Hf2WO7 (#4); r2SCAN+rVV10; formation energy: -3.10 eV/atom
Ni18GaO38 (#148); r²SCAN; formation energy: -0.90 eV/atom